Calculated properties

[DFT (r2SCAN)] Ti2Ga3Al [No. 65] (remark: metallic, and in good metals electrons carry most of the heat): B/G = 1.50, longitudinal wave velocity = 6.10 km/s, shear wave velocity = 3.62 km/s, average sound velocity = 4.01 km/s, characteristic Debye temperature Θ = 480 K, κ_L,min = 1.2 W m⁻¹ K⁻¹
[DFT (r2SCAN)] IrPtSi4 [I41/amd] (remark: metallic, and in good metals electrons carry most of the heat): B/G = 4.89, longitudinal wave velocity = 5.14 km/s, shear wave velocity = 2.06 km/s, average sound velocity = 2.33 km/s, characteristic Debye temperature Θ = 278 K, κ_L,min = 0.83 W m⁻¹ K⁻¹
[DFT (r2SCAN)] Ti2PdZn5 [No. 139] (remark: metallic, and in good metals electrons carry most of the heat): B/G = 2.09, longitudinal wave velocity = 5.15 km/s, shear wave velocity = 2.78 km/s, average sound velocity = 3.11 km/s, characteristic Debye temperature Θ = 378 K, κ_L,min = 1.0 W m⁻¹ K⁻¹
[r2SCAN+rVV10] As2Te5 [No. 12] (remark: metallic, and in good metals electrons carry most of the heat): B/G = 1.56, longitudinal wave velocity = 2.77 km/s, shear wave velocity = 1.63 km/s, average sound velocity = 1.81 km/s, characteristic Debye temperature Θ = 171 K, κ_L,min = 0.34 W m⁻¹ K⁻¹
[DFT (r2SCAN)] ZnMoO4 [No. 14]: B/G = 2.28, longitudinal wave velocity = 4.37 km/s, shear wave velocity = 2.30 km/s, average sound velocity = 2.57 km/s, characteristic Debye temperature Θ = 318 K, κ_L,min = 0.86 W m⁻¹ K⁻¹
[DFT (r2SCAN)] LaNiSnSi [No. 63] (remark: metallic, and in good metals electrons carry most of the heat): B/G = 1.86, longitudinal wave velocity = 4.77 km/s, shear wave velocity = 2.67 km/s, average sound velocity = 2.97 km/s, characteristic Debye temperature Θ = 322 K, κ_L,min = 0.74 W m⁻¹ K⁻¹
[DFT (r2SCAN)] CeCu2Si2 [No. 139] (remark: metallic, and in good metals electrons carry most of the heat): B/G = 1.46, longitudinal wave velocity = 5.75 km/s, shear wave velocity = 3.44 km/s, average sound velocity = 3.81 km/s, characteristic Debye temperature Θ = 446 K, κ_L,min = 1.1 W m⁻¹ K⁻¹ [measured: Debye temperature = 200 K (approximate)]
[DFT (r2SCAN)] ScNi4P3 [P4/mmm] (remark: metallic, and in good metals electrons carry most of the heat): B/G = 2.40, longitudinal wave velocity = 6.71 km/s, shear wave velocity = 3.48 km/s, average sound velocity = 3.89 km/s, characteristic Debye temperature Θ = 500 K, κ_L,min = 1.4 W m⁻¹ K⁻¹
[DFT (r2SCAN)] BiIrO4 [No. 15]: B/G = 1.63, longitudinal wave velocity = 4.36 km/s, shear wave velocity = 2.53 km/s, average sound velocity = 2.81 km/s, characteristic Debye temperature Θ = 362 K, κ_L,min = 0.98 W m⁻¹ K⁻¹
[DFT (r2SCAN)] FeCoNi3 [No. 63] (remark: metallic, and in good metals electrons carry most of the heat): B/G = 2.17, longitudinal wave velocity = 6.20 km/s, shear wave velocity = 3.31 km/s, average sound velocity = 3.70 km/s, characteristic Debye temperature Θ = 498 K, κ_L,min = 1.5 W m⁻¹ K⁻¹
[DFT (r2SCAN)] Ti2NiPdSn2 [Pm]: B/G = 2.13, longitudinal wave velocity = 5.39 km/s, shear wave velocity = 2.89 km/s, average sound velocity = 3.23 km/s, characteristic Debye temperature Θ = 365 K, κ_L,min = 0.89 W m⁻¹ K⁻¹
[DFT (r2SCAN)] ZrGe3 [No. 63] (remark: metallic, and in good metals electrons carry most of the heat): B/G = 1.50, longitudinal wave velocity = 5.39 km/s, shear wave velocity = 3.21 km/s, average sound velocity = 3.55 km/s, characteristic Debye temperature Θ = 401 K, κ_L,min = 0.94 W m⁻¹ K⁻¹
[r2SCAN+U+rVV10] KMo2O2Cl7 [No. 15]: B/G = 2.54, longitudinal wave velocity = 2.75 km/s, shear wave velocity = 1.40 km/s, average sound velocity = 1.57 km/s, characteristic Debye temperature Θ = 160 K, κ_L,min = 0.36 W m⁻¹ K⁻¹
[r2SCAN+U] La2MgMoO6 [No. 2]: B/G = 2.33, longitudinal wave velocity = 6.08 km/s, shear wave velocity = 3.18 km/s, average sound velocity = 3.56 km/s, characteristic Debye temperature Θ = 454 K, κ_L,min = 1.3 W m⁻¹ K⁻¹
[r2SCAN+U] NaVO2 [No. 12]: B/G = 1.52, longitudinal wave velocity = 7.52 km/s, shear wave velocity = 4.45 km/s, average sound velocity = 4.93 km/s, characteristic Debye temperature Θ = 671 K, κ_L,min = 1.9 W m⁻¹ K⁻¹
[r2SCAN+rVV10] AgW2O2F9 [No. 13]: B/G = 1.86, longitudinal wave velocity = 2.63 km/s, shear wave velocity = 1.47 km/s, average sound velocity = 1.64 km/s, characteristic Debye temperature Θ = 207 K, κ_L,min = 0.56 W m⁻¹ K⁻¹
[r2SCAN+U] Ni2CoV3(PO4)6 [No. 1]: B/G = 2.50, longitudinal wave velocity = 7.95 km/s, shear wave velocity = 4.06 km/s, average sound velocity = 4.55 km/s, characteristic Debye temperature Θ = 596 K, κ_L,min = 1.7 W m⁻¹ K⁻¹
[r2SCAN+rVV10] CsHgBr3 [No. 221] (remark: metallic, and in good metals electrons carry most of the heat): B/G = 2.66, longitudinal wave velocity = 2.89 km/s, shear wave velocity = 1.45 km/s, average sound velocity = 1.62 km/s, characteristic Debye temperature Θ = 149 K, κ_L,min = 0.31 W m⁻¹ K⁻¹
[r2SCAN+rVV10] C6H10N8O12Sr [No. 15]: B/G = 2.65, longitudinal wave velocity = 4.54 km/s, shear wave velocity = 2.28 km/s, average sound velocity = 2.55 km/s, characteristic Debye temperature Θ = 356 K, κ_L,min = 1.1 W m⁻¹ K⁻¹
[r2SCAN+rVV10] La4YSe5 [No. 139] (remark: metallic, and in good metals electrons carry most of the heat): B/G = 2.26, longitudinal wave velocity = 4.41 km/s, shear wave velocity = 2.33 km/s, average sound velocity = 2.60 km/s, characteristic Debye temperature Θ = 257 K, κ_L,min = 0.56 W m⁻¹ K⁻¹
[r2SCAN+rVV10] anti-Ruddlesden-Popper Ba4Sb2O: B/G = 1.70, longitudinal wave velocity = 3.64 km/s, shear wave velocity = 2.09 km/s, average sound velocity = 2.32 km/s, characteristic Debye temperature Θ = 209 K, κ_L,min = 0.40 W m⁻¹ K⁻¹
[r2SCAN+rVV10] SrCaMgSbP [Cmc21]: B/G = 1.57, longitudinal wave velocity = 4.78 km/s, shear wave velocity = 2.81 km/s, average sound velocity = 3.11 km/s, characteristic Debye temperature Θ = 304 K, κ_L,min = 0.62 W m⁻¹ K⁻¹
[r2SCAN+rVV10] Y6C2Bi3 [No. 139] (remark: metallic, and in good metals electrons carry most of the heat): B/G = 1.77, longitudinal wave velocity = 4.17 km/s, shear wave velocity = 2.37 km/s, average sound velocity = 2.63 km/s, characteristic Debye temperature Θ = 264 K, κ_L,min = 0.56 W m⁻¹ K⁻¹
[r2SCAN+rVV10] InCrTe2 [P-3m1] (remark: metallic, and in good metals electrons carry most of the heat): B/G = 2.08, longitudinal wave velocity = 3.30 km/s, shear wave velocity = 1.78 km/s, average sound velocity = 1.99 km/s, characteristic Debye temperature Θ = 196 K, κ_L,min = 0.42 W m⁻¹ K⁻¹
[r2SCAN+rVV10] Cs2LiInBi2 [Ibam]: B/G = 2.12, longitudinal wave velocity = 2.18 km/s, shear wave velocity = 1.17 km/s, average sound velocity = 1.31 km/s, characteristic Debye temperature Θ = 116 K, κ_L,min = 0.22 W m⁻¹ K⁻¹
[DFT (r2SCAN)] Ti2Mn4Al3C3 [C2/c] (remark: metallic, and in good metals electrons carry most of the heat): B/G = 1.20, longitudinal wave velocity = 7.28 km/s, shear wave velocity = 4.58 km/s, average sound velocity = 5.04 km/s, characteristic Debye temperature Θ = 657 K, κ_L,min = 1.8 W m⁻¹ K⁻¹
[DFT (r2SCAN)] CaPd4Zn8 [No. 139] (remark: metallic, and in good metals electrons carry most of the heat): B/G = 3.04, longitudinal wave velocity = 4.44 km/s, shear wave velocity = 2.12 km/s, average sound velocity = 2.39 km/s, characteristic Debye temperature Θ = 283 K, κ_L,min = 0.77 W m⁻¹ K⁻¹
[DFT (r2SCAN)] Sr2Co2CP2 [C2/m] (remark: metallic, and in good metals electrons carry most of the heat): B/G = 1.54, longitudinal wave velocity = 5.39 km/s, shear wave velocity = 3.18 km/s, average sound velocity = 3.53 km/s, characteristic Debye temperature Θ = 405 K, κ_L,min = 0.97 W m⁻¹ K⁻¹
[DFT (r2SCAN)] HfZrNiIr [No. 216] (remark: metallic, and in good metals electrons carry most of the heat): B/G = 4.82, longitudinal wave velocity = 4.20 km/s, shear wave velocity = 1.69 km/s, average sound velocity = 1.92 km/s, characteristic Debye temperature Θ = 222 K, κ_L,min = 0.64 W m⁻¹ K⁻¹
[DFT (r2SCAN)] Ca4Au3Ge [No. 139] (remark: metallic, and in good metals electrons carry most of the heat): B/G = 2.18, longitudinal wave velocity = 3.46 km/s, shear wave velocity = 1.84 km/s, average sound velocity = 2.06 km/s, characteristic Debye temperature Θ = 214 K, κ_L,min = 0.48 W m⁻¹ K⁻¹
[DFT (r2SCAN)] La2Fe2Si2N [C2/m] (remark: metallic, and in good metals electrons carry most of the heat): B/G = 1.73, longitudinal wave velocity = 5.04 km/s, shear wave velocity = 2.88 km/s, average sound velocity = 3.20 km/s, characteristic Debye temperature Θ = 363 K, κ_L,min = 0.87 W m⁻¹ K⁻¹
[DFT (r2SCAN)] TmAlB4 [Pbam] (remark: metallic, and in good metals electrons carry most of the heat): B/G = 1.16, longitudinal wave velocity = 7.78 km/s, shear wave velocity = 4.92 km/s, average sound velocity = 5.42 km/s, characteristic Debye temperature Θ = 751 K, κ_L,min = 2.1 W m⁻¹ K⁻¹